First-principles data

[r²SCAN+rVV10] trigonal HfS2(0001)/monoclinic Ga4GeO8(001): ideal work of separation = 0.31 J/m2, shortest film–substrate distance = 2.85 angstrom, interface dipole barrier = -0.01 eV
[r²SCAN+rVV10] MgCu2-type YPt2(110)/trigonal Te(10-10) (remark: this method failed a lab check: work of separation): ideal work of separation = 1.99 J/m2